- MnPd6In (space group Cmmm): r2SCAN (remark: doubtful: it includes the strain energy of another functional's geometry) ΔH_f -0.42 eV per atom